DFT results

compound, symmetry, method, result
TiCo4Ga, F-43m, SevenNet-0 (machine-learned potential), polycrystalline longitudinal sound velocity 5.325 km/s; S-wave velocity of the polycrystalline material 2.439 km/s; Debye temperature (elastic) 354.6 K
Mo4Ir3Pt, Cmm2, DFT (r2SCAN), lattice parameter along the a axis 5.501 Å; unit-cell parameter b 8.880 Å; c 4.851 Å; volumetric mass density 16.19 g/cm3; average nearest-neighbor distance 2.707 Å
ordered SrZnGe0.5Sn0.5, P-6m2, PET-OMat-S (machine-learned potential), elastic constant C44 28.08 GPa; Poisson's ratio (Hill) 0.206; polycrystalline longitudinal sound velocity 3.865 km/s; S-wave velocity of the polycrystalline material 2.353 km/s; Debye temperature (elastic) 258.0 K
Ga2AlP2As, Cm, DFT-PBEsol, bulk modulus 80 GPa